When KTlTeCl6 in P42/mmc is calculated with DFT (LDA), the conduction-band effective mass is 0.42 mₑ.
We ran GLLB-SC on K2AgBi in Cmcm, no. 63 and found that its conduction-band effective mass is 0.21 mₑ.